Task: estimate the r2SCAN result for IrB in P6_3/mmc, No. 194.
Answer: product of resistivity and electron mean free path along the c direction 12.83 10⁻¹⁶ Ω m²

Q: What does PBEsol give for ZrCoGe2Si2 in R3m (on the lattice of TiCoGe2Si2)?
A: The product of resistivity and electron mean free path along the c direction is 15.59 10⁻¹⁶ Ω m².

Q: What does PBEsol give for NiPdMg2 in P4/mmm, No. 123?
A: The product of resistivity and electron mean free path along the c direction is 8.282 10⁻¹⁶ Ω m².

Q: What does r2SCAN give for AlWTi in P6_3/mmc, No. 194?
A: The product of resistivity and electron mean free path along the c direction is 19.46 10⁻¹⁶ Ω m².